## SrZnPF in P4/nmm, (100) surface, 8.1 Å film
PBE0@PBE results
CBM depth below vacuum: 2.0 eV

## W2SeTe3 in C2/m, sheet, 2 layers
DFT-LDA results
CBM depth below vacuum: 3.8 eV

## BiSbI2Br4, two-dimensional crystal
HSE06 hybrid DFT results
CBM depth below vacuum: 4.1 eV

## WMoTe2S2, two-dimensional crystal
r2SCAN meta-GGA results
CBM depth below vacuum: 3.7 eV

## BiSbSe3 in R3m, #160, two-dimensional crystal, N = 2 layers
r²SCAN+rVV10 results
remark: doubtful
CBM depth below vacuum: 5.1 eV

## MgTiN2 in Pnma, (001) surface, 3.6 Å film
r2SCAN meta-GGA results
CBM depth below vacuum: 2.6 eV

## NaYbS2 in R-3m, #166, (11-20) slab, 5.8 Å thick
DFT (PBEsol) results
remark: 4f levels left out
CBM depth below vacuum: 2.8 eV

## Cd2ZnTe3 in P3m1, #156, (11-20) slab, 9.2 Å thick
DFT (PBE) results
CBM depth below vacuum: 3.8 eV

## GaAlS3 in C2/m, (001) surface, 6.9 Å film
DFT (PBE) results
CBM depth below vacuum: 4.8 eV

## 1T-hafnium disulfide, two-dimensional crystal, N = 3 layers
DFT-LDA results
CBM depth below vacuum: 5.5 eV

## Na2ThF6 in P-62m, #189, (10-10) slab, 10.4 Å thick
HSE06 hybrid DFT results
CBM depth below vacuum: 0.9 eV

## rock-salt cesium chloride in Fm-3m, #225, (110) slab, 9.8 Å thick
DFT (PBEsol) results
CBM depth below vacuum: 1.2 eV